[HSE06] Al3InNPAs2 (Amm2) (remark: doubtful: it includes the strain energy of another functional's geometry): energy of mixing from Al4NPAs2 and In4NPAs2 in the Amm2 structure = 64.20 meV/atom
[r²SCANh] Al2In2NPAs2 (Amm2) (remark: doubtful: it includes the strain energy of another functional's geometry): energy of mixing from Al4NPAs2 and In4NPAs2 in the Amm2 structure = -13.92 meV/atom